Simulation summary

compound, symmetry, system, theory, valence band maximum below the vacuum level [eV]
(010)-oriented B4NP2As surface, Cm, 4.6 Å film, TM, 5.7
Pb4S3Se, P21/m, "(100) surface, 7.9 Å film", PBEsol, 4.6
BaScCuTe3, P21/m, "(010) surface, 8.5 Å film", HISS+SOC, 5.2
(100)-oriented BaH2TeO2F4 surface, Pmn21, 4.1 Å film, r2SCAN+D3(BJ)-ATM, 7.0